[r2SCAN-D4//PBE0-D3(BJ)] gas-phase reaction Sn(OMe)2 → SnH(OMe) + HCHO (remark: not checked against measurements; the saddle lies below the separated products): one-step activation enthalpy at 298 K = 148.1 kJ mol⁻¹
[DFT-PBEsol] cubic Al [Fm-3m], in shear on (111) along [11-2], other stresses relaxed (remark: the same calculation in r2SCAN missed its lab check; in r2SCAN an instability sets in before the peak): ideal shear strength (ISS) taken as the first peak in true stress = 3.36 GPa
[RPBE ΔSCF on r2SCAN+rVV10 geometries] O-covered Mo(110) (0.50 ML, threefold sites, 2×1), C atom (in C2H6N; bonded to 3 H and N; one of 2 alike) of reacted Hf(NMe2)4 (split into C6H18HfN3 (on Mo and O) and C2H6N (on Mo)), coverage 0.89 per nm² (remark: its lab check passed, but had no case like this; other products may be lower): C 1s core-level binding energy (CLBE, Fermi-level reference, aligned to one measured peak) = 285.22 eV
[PW6B95-D3(BJ)//ωB97X-D3(BJ)] gas-phase abstraction Rh(EtCp)(chd) + H → Rh(cyclo[C(CH2CH2)CHCHCHCH])(chd) + H2, chd: 1,3-cyclohexadiene (remark: the same calculation in ωB97M-V missed its lab check on activation energies): ΔH‡(298 K) relative to separated reactants on the doublet surface = 30.2 kJ mol⁻¹
[r2SCAN+rVV10] amorphous HfO2 surface with 6.7 F atoms per nm², RuO4 adsorbed, 1.19 nm² cell (remark: not checked against measurements; one patch of a glass that a learned potential made; the slab has a lower form): adsorption energy of the intact molecule, negative when bound = -1.05 eV
[PBE0-D3(BJ) on r2SCAN+rVV10 geometries] borophosphosilicate glass with three B and two P to 14 Si (modelled as Si28B6P4O75), one triplet O2 molecule, at one cell's bottleneck, in a ring of 7 Si, 1 B, 3 P and 11 O atoms, centred 2.42 Å from the nearest atom of the undisturbed glass, closest contact O to O 2.57 Å (remark: not checked against measurements; the glass is a bond-switching model; the search can miss sites where the gas takes an electron or reacts): permeation barrier (highest point on the lowest-barrier path through the glass, relative to the free gas) = 0.46 eV, activation energy for diffusion, from the most stable site to the top of the easiest path through the glass = 0.66 eV
[HSE06-D3(BJ)//r2SCAN+rVV10] amorphous TiO2 with 4.1 OH per nm², reaction O-H* + Ru(EtCp)2 → O-Ru(EtCp)* + EtCpH (Ru(EtCp)2 = bis(ethylcyclopentadienyl)ruthenium) at a full inhibitor layer of (dimethylamino)trimethylsilane (bound by SiMe3(NMe2) + H* → SiC3H9* + C2H7N; 3.4 per nm²), less one molecule per cell,, 1.46 nm² cell (remark: not checked against measurements; one patch of a glass that a learned potential made): ETS relative to the separated reactants = 1.26 eV, barrier height measured from the adsorbed state = 2.30 eV, ΔETS = ETS(with inhibitor) − ETS(without inhibitor), best site on each surface = 0.92 eV, reaction energy to the adsorbed products, relative to the separated reactants = 0.26 eV, ΔE, separated reactants → separated products = 1.51 eV
[LAK on r2SCAN geometries] amorphous InGaZnO_x (In/Ga/Zn molar ratio 5/1/6), O atom (bonded to 1 In and 3 Zn; 3.38 Å from the defect) at an O vacancy (charge 0; the missing O was bonded to 2 In, 1 Ga and 1 Zn; nearest metals Ga at 1.6 Å, In at 1.8 Å, Zn at 2.3 Å, In at 2.7 Å and In at 3.5 Å) (remark: such values missed their lab check; a learned potential made the glass; the sign means little, as η is near 1): C_Q (e²qQ/h) of ¹⁷O = 1.06 MHz
[optB88-vdW//r2SCAN+rVV10] amorphous SiO2 with 4.1 OH per nm², reaction O-[C4H12NSi]* + MoCl5 → O-MoCl4* + [C4H12NSi]Cl at a full inhibitor layer of bis(dimethylamino)dimethylsilane (bound by SiMe2(NMe2)2 + H* → SiC4H12N* + C2H7N; 2.1 per nm²), 1.45 nm² cell (remark: not checked against measurements; one patch of a glass that a learned potential made; the slab has a lower form): ETS relative to the separated reactants = 1.47 eV, barrier height measured from the adsorbed state = 2.50 eV, reaction energy to the adsorbed products, relative to the separated reactants = -0.12 eV, ΔE, separated reactants → separated products = 0.55 eV
[DFT-r2SCAN] cubic Ir [Fm-3m], Mn substituting for Ir at the unstable stacking fault for 1/6[11-2] slip on (111): Bader charge of Mn at the site nearest the fault plane = 1.00 e, nearest-neighbour distance of Mn at the site closest to the fault plane = 2.665 Å, manganese Bader net charge away from the fault (bulk-like site) = 1.01 e, nearest-neighbor distance of Mn far from the fault = 2.706 Å, defect relaxation volume away from the fault, in the bulk-like region = -0.9 Å^3
[DFT-r2SCAN] 3C-SiC (F-43m) with Al on 3.7% of the C sites (1.8×10²¹ cm⁻³), periodic array of neutral dopants, at the undoped r2SCAN lattice, site symmetry -43m (remark: not checked against measurements): average distance from Al to its nearest neighbors = 2.180 Å, Al off-center displacement = 0.00 Å, magnetic moment per dopant atom = 0.93 Bohr magnetons, average nearest-neighbor distance of the replaced atom in the undoped crystal = 1.887 Å
[PBEsol ΔSCF on r2SCAN+rVV10 geometries] gaseous sulfur hexafluoride (SF6), S atom (bonded to 6 F), isolated molecule: S 2p3/2 binding energy (referenced to the vacuum level, calibrated to one measured line) = 179.57 eV, S 2p3/2 binding energy shift relative to S bonded to 2 H in gas-phase H2S = 9.37 eV
[r2SCAN+rVV10] bare Co(0001), reaction MoCl5 → MoCl4* + Cl* at a full inhibitor layer of (dimethylamino)trimethylsilane (bound by SiMe3(NMe2) → SiC5H14N* + ½ H2; 2.0 per nm²), less one molecule per cell,, 1.47 nm² cell: reacting Mo-Cl distance at the transition state = 3.04 Å, reacting Cl-Co distance at the transition state = 2.40 Å
[r2SCAN + T-matrix and Boltzmann transport] rhombohedral ZnInGaO4 [R3m], As substitutional on In (As_{In}), ordered model, neutral, 1e20 defects/cm³ (remark: this method missed its lab check; the real, disordered material conducts heat much less well): defect contribution to the mean phonon scattering rate at 0.5 THz = 0.017 ns⁻¹, defect contribution to the mean phonon scattering rate at 1 THz = 0.25 ns⁻¹, defect contribution to the mean phonon scattering rate at 1.5 THz = 1.4 ns⁻¹, defect contribution to the mean phonon scattering rate at 2 THz = 4.8 ns⁻¹, defect contribution to the mean phonon scattering rate at 3 THz = 59 ns⁻¹, defect contribution to the mean phonon scattering rate at 4 THz = 64 ns⁻¹
[one-shot HSE06 on r2SCAN+rVV10 orbitals and geometries] substrate-free Hf0.5Zr0.5O2 film with a thickness of 8 cation layers, cut parallel to the (011) plane of the polar Pca21 crystal, polar axis c, Hf and Zr in alternate planes, with 3 H2O taken up on each face and 1 × (H⁺ taken off on the positive face and H⁺ added on the negative face) per 37 Å² cell (remark: not checked against measurements; sensitive to the arrangement of H; the k-mesh can miss a band edge): ionisation energy of the positively polarised face = 7.22 eV, IP (P⁻ surface) = 6.39 eV, electron affinity (EA) on the face with positive polarisation charge = 1.45 eV, EA (negative polar face) = 0.62 eV, theoretical band gap (counting any surface states) = 5.77 eV
[r2SCAN+rVV10] 8-cation-layer free-standing (100) slab of NaCl-type MgO (Fm-3m), 2×2 cell, with 4 HF taken up on each face per 35 Å² cell (remark: not checked against measurements; it may have no barrier to the lower form; sensitive to the arrangement of H; only metastable): abs(E_vac(top face) − E_vac(bottom face)) = 2.37 eV, change in ionization potential relative to the bare film (from the bulk VBM, averaged over both surfaces) = 2.07 eV